{"compound": "the gas-phase reaction AlMe3(PMe3) → AlMe3 + PMe3", "method": "a collision-limit estimate on ωB97M(2)//PBE0-D3(BJ)", "remark": "not checked against measurements", "maximum possible log10 k∞ at 200 °C, k∞ in s⁻¹": 8.8, "maximum possible log10 k∞ at 300 °C, k∞ in s⁻¹": 10.4, "maximum possible log10 k∞ at 400 °C, k∞ in s⁻¹": 11.5}
{"compound": "aqueous equilibrium [CeF5]²⁻ + F⁻ ⇌ [CeF6]³⁻", "method": "ωB97M-V/C-PCM//B3LYP-D4 with no outer waters", "remark": "the same calculation in ωB97M-V/SMD missed its lab check", "log10 of the association constant at 25 °C": 9.4}
{"compound": "Mg + W system (two neutral atoms in free space)", "system": "lowest electronic state found, relative to the separated-atom limit", "method": "scalar-relativistic CCSD(T)", "remark": "not checked against measurements", "interaction energy at a separation of 0.25 Å [eV]": 8433.9, "interaction energy at a separation of 0.3 Å [eV]": 5352.3, "interaction energy at a separation of 0.35 Å [eV]": 3565.1, "interaction energy at a separation of 0.4 Å [eV]": 2476.6, "interaction energy at a separation of 0.45 Å [eV]": 1770.7, "interaction energy at a separation of 0.5 Å [eV]": 1285.7}
{"compound": "clean TiN(100)", "system": "reaction RuO4 → RuO3* + O* at a full inhibitor layer of pyrrole (bound by pyrrole → C4H4N* + ½ H2; 3.9 per nm²), less one molecule per cell,, in-plane cell area 1.78 nm²", "method": "r2SCAN+rVV10", "remark": "an unconfirmed saddle; the inhibitors move aside, over an unknown barrier", "reacting Ru–O bond distance at the saddle point [Å]": 2.87, "reacting O–Ti bond distance at the saddle point [Å]": 1.71}
{"compound": "SiH3(NiPr2) on clean Cu(111)", "system": "coverage 1.14 per nm², reacted: split into SiC6H16N (on Cu) and H (on Cu), 1 Si-H bond opened", "method": "r2SCAN+rVV10", "remark": "this method missed its lab check; other products may be lower", "reactive chemisorption energy, gas-phase reference (negative = exothermic) [eV]": -1.66}
{"compound": "amorphous In-Ga-Zn oxide (In:Ga:Zn = 3:1:2)", "system": "O atom (of a hydroxyl; neighbours Zn at 2.02 Å (which has 4 O), In at 2.24 Å (5 O); H at 0.985 Å; 0.98 Å from the defect) at interstitial H (charge -1; as a hydroxyl; nearest metals Zn at 2.4 Å, Zn at 2.4 Å, Zn at 2.6 Å, In at 2.6 Å and In at 2.7 Å)", "method": "LAK ΔSCF on r2SCAN geometries", "remark": "a learned potential made the glass; it may ionize in a larger cell; metals trap two of the electrons, and in HSE06 such forms are almost never as stable as charge +1; without the cell's charged background, about 0.2 eV higher per unit of positive charge", "O 1s core-level shift (CLS) from the mean O binding energy in the pristine film [eV]": 0.98}
{"compound": "β-Si3N4", "system": "Ge_Si, uncharged defects at 1E20/cm3, mean over crystal directions", "method": "r2SCAN + T-matrix and Boltzmann transport", "remark": "this method missed its lab check; this method makes the pure crystal's conductivity far too high", "increase in inverse thermal conductivity at 300 K [m K/kW]": 4.4}
{"compound": "Dy2O3", "space_group": "Ia-3", "system": "Ti_Dy, Wyckoff 8a site, 6-fold coordinated by O, mean neighbour distance 2.28 Å", "method": "hybrid DFT (HSE06)", "remark": "less sure for a partly filled d or f shell; a charge may not be stable; the host's gap may be too narrow; this method missed its lab check", "transition level ε(0/-) measured from the VBM [eV]": 5.37, "transition level ε(0/-) measured down from the CBM [eV]": 0.11}
{"compound": "reaction CHCHCHC* + O* → CCHCHC* + OH* on the Rh(211) surface", "method": "optB88-vdW//rev-vdW-DF2", "remark": "the same calculation in rev-vdW-DF2 missed its lab check", "barrier height from the separately adsorbed reactants [eV]": 1.22}
{"compound": "GaAs", "space_group": "F-43m", "system": "Lomer dislocation, Burgers vector 1/2⟨110⟩, line along ⟨110⟩, glide plane (001), core structure: 5/7 ring, dipole array with cores 20 Å apart", "method": "DFT (r2SCAN)", "remark": "not checked against measurements; the crystal between the cell's cores is strongly sheared", "dislocation core energy per unit length (core radius rc = b), average of the As and Ga cores [eV/Å]": 0.234, "mean line energy of the As and Ga cores, including core and elastic contributions [eV/Å]": 1.047, "coefficient of ln(R/rc) in the elastic energy per unit length [eV/Å]": 0.529, "ΔV/L, averaged over the As and Ga cores [Å³/Å]": 3.5}
{"compound": "amorphous HfAl2O5 network", "system": "reaction Al-O + H2O → Al-OH + H-O of one molecule with one Al-O bond, reaction at one typical 1.96 Å bond, where the attacked Al has 6 O ligands and the departing O binds 4 Al at 92°, 102° and 166° to that bond", "method": "r2SCAN+rVV10", "remark": "this method missed its lab check on reaction energies; a learned potential made the glass; other bonds change too; the search is unsure in glasses with a metal; the molecule falls apart with no barrier", "E(product) − E(empty glass) − E(free molecule) [eV]": 0.40}
{"compound": "amorphous In-Ga-O with In:Ga = 1:1", "system": "In atom (bonded to 7 O at 2.12 to 2.56 Å), non-defective cell, melt-quench realization 1", "method": "r2SCAN with semicore states", "remark": "such values missed their lab check, which had only other elements; a learned potential made the glass", "¹¹⁵In nuclear quadrupole coupling constant (C_Q) [MHz]": 104}
{"compound": "a free-standing (100) film of 3 cation layers cut from antipolar orthorhombic (Pbca) HfO2", "system": "indexed on a 10.0 × 5.2 × 5.0 Å cell, bare", "method": "one-shot HSE06 on r2SCAN+rVV10 orbitals and geometries", "remark": "not checked against measurements; it may have no barrier to the lower form; only metastable; the k-mesh can miss a band edge", "depth of the valence band maximum below the higher of the two surface vacuum levels [eV]": 8.05, "lower of the two faces' vacuum levels minus the valence band edge energy [eV]": 7.80, "electron affinity Eea of the termination with the higher vacuum energy [eV]": 3.13, "electron affinity relative to the lower of the film's two vacuum levels [eV]": 2.89, "calculated band gap (counting any surface states) [eV]": 4.9}
{"compound": "CHCHCC* → CCHCC* + H* step on the Si-terminated PtSi(011) slab (axes b < a < c)", "method": "RPBE//rev-vdW-DF2", "remark": "not checked against measurements", "ΔE of reaction with adsorbates at infinite separation [eV]": 0.99}
{"compound": "amorphous form of InGaZnO4", "system": "O atom (bonded to 2 In and 2 Zn; 3.98 Å from the defect) at interstitial H (charge -1; as a hydroxyl; nearest metals Zn at 2.4 Å, Zn at 2.5 Å, Ga at 2.5 Å, Ga at 2.5 Å and In at 2.8 Å)", "method": "DFT (r2SCAN)", "remark": "not checked against measurements; a learned potential made the glass; metals trap two of the electrons, and in HSE06 such forms are almost never as stable as charge +1; without the cell's charged background, about 0.2 eV higher per unit of positive charge; with the core hole its sign may differ", "O 1s binding energy shift in the initial-state approximation, relative to the O mean in the pristine film [eV]": -0.19, "initial-state chemical shift of the O 1s XPS binding energy from the same atom's defect-free value [eV]": 0.10}
{"compound": "AlIr", "space_group": "Pm-3m", "system": "isolated [100] nanowire with a diameter of 0.59 nm, made, 6-atom Al3Ir3 repeat unit", "method": "DFT (r2SCAN)", "remark": "magnetic here, unlike the bulk, perhaps spuriously", "average bond length change upon relaxation from the ideal cut [%]": -2.9, "maximum internuclear distance across the wire [Å]": 4.4}
{"compound": "adsorbate-free W (110) facet", "system": "Al atom (in C4H10AlO; bonded to O and C, and to 2 W of the surface) of reacted AlMe2(OiPr) (split into C4H10AlO (on W) and CH3 (on W)), coverage 0.88 × 10¹⁴ cm⁻²", "method": "RPBE ΔSCF on r2SCAN+rVV10 geometries", "remark": "its lab check passed, but had no case like this; its calibration, in a metal, may not carry over; other products may be lower", "Al 2p3/2 BE (vs. EF, one-point calibration to experiment) [eV]": 72.65}
{"compound": "reaction MoCl2(CO)(g) + e⁻ → MoCl(CO)(g) + Cl⁻(g)", "method": "PBE0-D3(BJ)//ωB97X-D3(BJ)", "remark": "not checked against measurements; a ground state's spin is unsure", "thermochemical reaction threshold ΔE(0 K) [eV]": 0.01}
{"compound": "Heusler InAg2La", "system": "relaxed using the r2SCAN functional", "method": "r2SCAN + SOC", "remark": "the lattice has imaginary phonons at 295 K in one or more functionals", "Fermi velocity averaged over the Fermi surface [×10⁵ m/s]": 6.79}
{"compound": "phi-In2Ag", "space_group": "I4/mcm", "method": "DFT (r2SCAN)", "unit-cell edge length a [Å]": 6.903, "c-axis lattice parameter [Å]": 5.642, "experimental value": "a = 6.883, c = 5.615 Å (CuAl2 type)"}
{"compound": "clean Si-Co-Si trilayer-terminated CoSi2(111)", "system": "F atom (bonded to Si of the surface) of adsorbed atomic F, coverage 0.91 × 10¹⁴ cm⁻²", "method": "r2SCAN+rVV10", "d(F–Si_surf) [Å]": 1.61, "vertical distance above the highest heavy atom of the adsorbate-free surface [Å]": 1.5}
{"compound": "polar orthorhombic (Pca2_1) Hf0.5Zr0.5O2, Y on 12.5% of cation sites, Ge on 6.25% of cation sites, compensating O vacancies on 3.12% of O sites", "system": "zero external stress, random alloy modelled by one Hf13Zr13Y4Ge2O62 SQS", "method": "DFT (LDA)", "remark": "not checked against measurements", "direction-averaged optical permittivity": 5.09}
{"compound": "GaN", "system": "nearest-neighbor Al_Ga–N_i pair, charge state -1", "method": "DFT (r2SCAN)", "remark": "such values missed their lab check, which had only other elements", "initial-state chemical shift of the gallium 2p binding energy for one atom 3.7 Å from the centre of the defect, referenced to the perfect lattice [eV]": -0.31}
{"compound": "GeSi3", "space_group": "P-4m2", "system": "B_Ge, ordered compound, μi set to the pure elements", "method": "hybrid DFT (HSE06)", "remark": "not checked against measurements", "energy of defect formation with the Fermi level at the gap centre [eV]": 0.67, "energetically most favorable charge state, Fermi level halfway between VBM and CBM [e]": -1, "defect formation energy at the valence band maximum (q = -1) [eV]": 1.13}
{"compound": "Si(111) with a monolayer of H (one on each outermost Si atom)", "system": "etch step (*Si)GeHCl2 → *SiH + GeCl2(g) (GeCl2 leaving), A_cell = 1.15 nm²", "method": "HSE06-D3(BJ)//r2SCAN+rVV10 with a ωB97M-V cluster correction", "remark": "not checked against measurements", "reaction energy (to the adsorbed products, before desorption) [eV]": 0.50}
{"compound": "wurtzite AlN co-doped with Mg (8.33% of cation sites) and Ti (8.33% of cation sites)", "system": "(0001) film, -2% biaxial strain, one Al40Mg4Ti4N48 SQS, single-domain", "method": "r2SCAN+rVV10", "remark": "this method missed its lab check", "effective piezoelectric coefficient d33,f of a clamped film along the film normal [pm/V]": 3.74}
{"compound": "MgO", "system": "Ti_Mg, charge state +2", "method": "r2SCAN + T-matrix", "remark": "not checked against measurements; the defect's scattering is probably a little low; a weak resonance can come from the cell's size", "frequency of resonant phonon scattering [THz]": 6.4}
{"compound": "diamond (C)", "system": "W_C", "method": "hybrid DFT (HSE06)", "remark": "not converged with the cell's size; spin-orbit coupling matters here, and is left out; less sure for a partly filled d or f shell; the host's gap may be too narrow", "transition level ε(0/-) measured from the VBM [eV]": 4.24, "transition level ε(0/-) measured down from the CBM [eV]": 1.06}
{"compound": "borophosphosilicate glass (Si28B6P4O75, B:P:Si = 3:2:14)", "system": "reaction Si-O + NH3 → Si-NH2 + H-O of one molecule with one Si-O bond, at one 1.66 Å bond picked for a low transition state, with the attacked Si bonded to 4 O, and the leaving O to 1 P and 1 Si at an angle of 123° to the bond, at the transition state", "method": "r2SCAN+rVV10", "remark": "the glass is a bond-switching model; other bonds change too", "QTAIM charge of the attacked Si center [e]": 3.22, "leaving O Bader charge [e]": -1.44, "QTAIM charge of the molecule's N atom [e]": -1.66, "Bader charge on the transferred H atom [e]": 0.67}
{"compound": "amorphous form of Ga2O3", "system": "72 Ga atoms, non-defective cell, melt-quench realization 3", "method": "HSE06 on r2SCAN geometries", "remark": "such values missed their lab check; a learned potential made the glass", "mean absolute ⁷¹Ga quadrupolar coupling constant C_Q over all sites [MHz]": 17.8, "average absolute ⁷¹Ga NQCC (C_Q) across the 29 sites bonded to 4 O atoms [MHz]": 18.2, "average absolute ⁷¹Ga NQCC (C_Q) across the 40 sites bonded to 5 O atoms [MHz]": 17.6, "average absolute ⁷¹Ga NQCC (C_Q) across the 3 sites bonded to 6 O atoms [MHz]": 17.4}
{"compound": "clean Mo(110) vs. a-Si3N4 bearing 4.3 NH2/nm² and 4.3 NH/nm²", "system": "initial uptake of MoCl5 after the inhibitor 1-octanethiol (100 Pa; a layer with a one-molecule gap in each cell wherever it stays), precursor pressure of 10 Pa", "method": "transition-state theory on r2SCAN+rVV10 (no better than guessing on published processes)", "remark": "this method missed its lab check on sticking probabilities; first steps on ideal surfaces, not a film's selectivity; one patch of a glass that a learned potential made; the slab has a lower form; this approach missed its lab check on selectivity; uptake on Mo(110) is rough; uptake on Si3N4 may be too high", "log10 uptake rate on Mo(110) minus log10 uptake rate on Si3N4 at 400 °C": -2.0, "log10 uptake rate on Mo(110) minus log10 uptake rate on Si3N4 at 550 °C": -2.0}
{"compound": "the aqueous cleavage of the Sn-O bond of Sn(CH3)(OH)2-OSn(OH)2CH3 (a cluster model of a tin-oxo resist) by OH⁻", "system": "3 further explicit waters, etchant at 1 mol/L, hydrolysis", "method": "LC-ωPBE-D3(BJ)/SMD//B3LYP-D4", "remark": "this method missed its lab check; the change with temperature is unreliable; rough, as its top isn't a saddle; the metal has fewer neighbors than in many solids, so may react far more easily than its film; the metal may hold too few waters; ωB97M-V's barriers on metals are below measured ones; forms with a further bridge, which can be much lower, were left out", "log10 of the Eyring rate constant per bond (s⁻¹) at 80 °C and 1 M etchant": 8.5}